Computed values

According to r2SCAN molecular dynamics, the recoil ejection of CH3 from the surface of α-cristobalite SiO2(101) with 4.9 OCH3 per nm² (CH$_{3}$ launched as a whole along the outward normal, its C having 1 bond to surface O and lying 1.02 Å below the outermost atom, 1.63 nm² surface cell, T = 0 K) (remark: not checked against measurements) has a kinetic energy left in the outward centre-of-mass motion of CH$_{3}$ once free of the surface, estimated for a recoil of 6.186 eV of 0.09 eV and a kinetic energy left in the outward centre-of-mass motion of CH$_{3}$ once free of the surface, estimated for a recoil of 6.608 eV of 0.78 eV.